fluorite-type In2Au, Sb at the In position, 1 in 16; HISS; electronic density of states near the Fermi level (within about 0.4 eV): 0.279 states/eV per atom
SnCu4Ag (F-43m), Ge at the Sn position, 1 in 4; r2SCAN meta-GGA; electronic density of states near the Fermi level (within about 0.4 eV): 0.363 states/eV per atom
HfSc2N2 (R-3m), neutral vacancy on the Sc sublattice, 35-atom cell; HSE06 hybrid DFT; electronic density of states near the Fermi level (within about 0.4 eV): 0.382 states/eV per atom
Sn2Ge3 (C2), Bi at the Sn position (next to 2 Ge and 2 Sn), 1 in 12; GGA-PBEsol; electronic density of states near the Fermi level (within about 0.4 eV): 0.157 states/eV per atom
MgLaPt4Al2 (R-3m), neutral La-on-Mg antisite, 32-atom cell; r2SCAN+SOC; electronic density of states near the Fermi level (within about 0.4 eV): 0.385 states/eV per atom
MnNb2Ta2 (I4/mmm), Ti at the Ta position, 1 in 10; r2SCAN+SOC; electronic density of states near the Fermi level (within about 0.4 eV): 0.889 states/eV per atom
IrRh (R-3m); HSE06 hybrid DFT; electronic density of states near the Fermi level (within about 0.4 eV): 0.829 states/eV per atom
Ru2TaVO8 (Imm2); TASK; electronic density of states near the Fermi level (within about 0.4 eV): 0.401 states/eV per atom
Rh2TiSi (I4/mmm), neutral Rh-on-Ti antisite, 32-atom cell; HSE06 hybrid DFT; electronic density of states near the Fermi level (within about 0.4 eV): 0.263 states/eV per atom
ZnPt2Sc (I4/mmm), neutral Pt-on-Zn antisite, 32-atom cell; HSE06 hybrid DFT; electronic density of states near the Fermi level (within about 0.4 eV): 0.230 states/eV per atom
GaPt2SrGe (P4/nmm), neutral native Ga interstitial, 30-atom cell; r2SCAN+SOC; electronic density of states near the Fermi level (within about 0.4 eV): 0.431 states/eV per atom
Ni2CuTeO6 (R3); r2SCAN+rVV10 (remark: doubtful: the cells may differ in a second way, such as a distortion that only some of them made, so their differences needn't come from the stated change); electronic density of states near the Fermi level (within about 0.4 eV): 0.300 states/eV per atom
AlZn2Rh4Hf (P4/mmm); r2SCAN+D3(BJ); electronic density of states near the Fermi level (within about 0.4 eV): 0.230 states/eV per atom
In7MgSr2 (P-4m2), neutral Sr-on-Mg antisite, 40-atom cell; HSE06 hybrid DFT; electronic density of states near the Fermi level (within about 0.4 eV): 0.269 states/eV per atom
IrB3 (P6_3/mmc), C at the B position (6-fold site), 1 in 54; mBEEF; electronic density of states near the Fermi level (within about 0.4 eV): 0.391 states/eV per atom
TiZrHf2Se8 (C2/m); DFT-LDA; electronic density of states near the Fermi level (within about 0.4 eV): 0.188 states/eV per atom
Sr5BiAs2 (I4/mcm), neutral Sr vacancy (3-fold site), 32-atom cell; r2SCAN+SOC; electronic density of states near the Fermi level (within about 0.4 eV): 0.241 states/eV per atom
In3Au8La3 (P-1), neutral vacancy on the Au sublattice (5-fold site), 28-atom cell; HSE06 hybrid DFT; electronic density of states near the Fermi level (within about 0.4 eV): 0.451 states/eV per atom
Zn2CuPd9 (P4/mmm); HSE06 hybrid DFT; electronic density of states near the Fermi level (within about 0.4 eV): 0.635 states/eV per atom
CaNiSb2 (P4/nmm), neutral Sb-on-Ni antisite, 32-atom cell; GGA-PBEsol; electronic density of states near the Fermi level (within about 0.4 eV): 0.513 states/eV per atom
Nb5AsTe2 (P1), middle pair; r2SCAN+SOC; electronic density of states near the Fermi level (within about 0.4 eV): 0.575 states/eV per atom
Al6AuPd5 (P2/m), neutral vacancy on the Pd sublattice (site 2 of 3), 24-atom cell; HSE06 hybrid DFT; electronic density of states near the Fermi level (within about 0.4 eV): 0.233 states/eV per atom
AuNi3O (Pm-3m); SOGGA; electronic density of states near the Fermi level (within about 0.4 eV): 1.441 states/eV per atom
NiRu2W (P4/mmm), Co at the Ni position, 1 in 8; BEEF-vdW; electronic density of states near the Fermi level (within about 0.4 eV): 0.716 states/eV per atom